First-principles data

When an unsaturated bond on Si coordinated by two Si atoms and one O atom close to where the HfO2/SiO2 film meets the Si(001) surface (model 2) (0.5 Å into the Si from interface 1, the upper (001) face of Si against SiO2, total charge +1, reaction: Si-H + H in a bond of the channel → bare Si + H2) is calculated with HSE (remark: one path at one site in one model; this method missed its lab check), the forward barrier is 1.18 eV, the reverse barrier is 0.76 eV and the reaction energy (final less initial state) is 0.42 eV. We ran HISS on an O-vacancy center near the dielectric/semiconductor interface of HfO2/SiO2/s-Si0.75Ge0.25(001) (strained to Si) (1.2 Å into the amorphous SiO2 from interface 1, the upper (001) face of Si0.75Ge0.25 against SiO2, total charge +1, reaction: among the atoms of Si-H-Si, a step that breaks Si-H and forms O-H) (remark: one path at one site in one model; a more direct path may be much lower; not checked against measurements) and found that its forward barrier is 3.19 eV. When a Si dangling bond (backed by three Si) near the interface of SiO2 on Si(001) (model 3) (0.8 Å into the Si from interface 2, total charge +1, reaction: Si-H + H on an anion → bare Si + H2) is calculated with r²SCAN (remark: one path at one site in one model; the H2 is bound to the site; the reactants have a lower arrangement; the same calculation in HSE06 missed its lab check), the forward barrier is 0.18 eV and the reaction energy (final less initial state) is -0.02 eV. When a Si DB backed by three N atoms near the interface of Si3N4 with the polar faces of GaN (5.1 Å into the amorphous Si3N4 from interface 2, the N face, (000-1), of GaN against Si3N4, total charge 0, reaction: Si• + H2 → Si-H + H) is calculated with HISS (remark: one path at one site in one model; not checked against measurements), the forward barrier is 0.44 eV, the reverse barrier is 0.20 eV and the reaction energy (final less initial state) is 0.24 eV. When an O vacancy near the interface of orthorhombic Hf0.5Zr0.5O2(100) on amorphous SiO2 (0.3 Å into the orthorhombic Hf0.5Zr0.5O2 from interface 1, total charge 0, reaction: the O vacancy + H2 → 2 H on its cations) is calculated with HISS (remark: one path at one site in one model; the bonds that change differ from those named; the reactants have a lower arrangement; not checked against measurements), the forward barrier is 0.94 eV and the reaction energy (final less initial state) is -0.89 eV. We ran HSE on a regular O atom near the interface of amorphous Al2O3 on amorphous InGa3Zn2O8 (4.0 Å into the amorphous InGa3Zn2O8 from interface 1, total charge +1, reaction: O-H → H on another O, sought towards the channel's middle) (remark: one path at one site in one model; not checked against measurements) and found that its forward barrier is 0.05 eV. We ran HISS on a regular O atom near the interface of amorphous Al2O3 on bixbyite In2O3(001) (1.9 Å into the amorphous Al2O3 from interface 2, total charge +1, reaction: O-H → H on another O, sought towards the channel's middle) (remark: one path at one site in one model; not checked against measurements) and found that its forward barrier is 0.43 eV, its reverse barrier is 0.89 eV and its reaction energy (final less initial state) is -0.46 eV. When an unsaturated bond on a Si atom bonded to three other Si atoms, close to the interface of HfO2 on Si(001) (0.7 Å into the Si from interface 2, the lower (001) face of Si against HfO2, total charge 0, reaction: Si• + H2O → Si-OH + H) is calculated with LC-ωPBE (remark: one path at one site in one model; the molecule starts bonded to another atom; the released atom ends up bonded, not free; an end point may not be fully relaxed; more than one step, with one saddle converged; not checked against measurements), the forward barrier is 0.37 eV. We ran r2SCAN+rVV10 on an O vacancy near the interface of SiO2 on the polar faces of 4H-SiC (5.2 Å into the amorphous SiO2 from interface 1, the Si face, (0001), of 4H-SiC against SiO2, total charge 0, reaction: Si-Si + H2 → Si-H + H-Si) (remark: one path at one site in one model; not checked against measurements) and found that its forward barrier is 2.01 eV, its reverse barrier is 3.25 eV and its reaction energy (final less initial state) is -1.24 eV. We ran HISS on near-interface oxygen vacancy in a-HfO2/a-InGaZnO4 (0.8 Å into the amorphous InGaZnO4 from interface 1, total charge +1, reaction: H in the O vacancy → the vacancy + H on a nearby anion) (remark: one path at one site in one model; may include a change elsewhere in the stack; not checked against measurements) and found that its forward barrier is 1.10 eV, its reverse barrier is 1.17 eV and its reaction energy (final less initial state) is -0.07 eV. When N_2O≡Si dangling bond near the Si(001)/Si2N2O interface (3.4 Å into the amorphous Si2N2O from interface 2, total charge 0, reaction: Si-H + NH3 → Si-NH2 + H2) is calculated with r2SCAN+rVV10 (remark: one path at one site in one model; the bonds that change differ from those named; not checked against measurements), the forward barrier is 2.32 eV, the reverse barrier is 0.95 eV and the reaction energy (final less initial state) is 1.38 eV. We ran r²SCAN on near-interface oxygen vacancy in a-HfO2/a-In2O3 (2.0 Å into the amorphous HfO2 from interface 1, total charge +1, reaction: H in the O vacancy → the vacancy + H on a nearby anion) (remark: one path at one site in one model; not checked against measurements) and found that its forward barrier is 1.54 eV.